orthorhombic lithium magnesium nitride, neutral Mg-on-Li antisite defect (Mg$_{Li}$), 24-atom host supercell, chemical potentials taken from the elemental phases | r2SCAN (remark: doubtful: it includes the strain energy of another functional's geometry) | formation energy 2.1 eV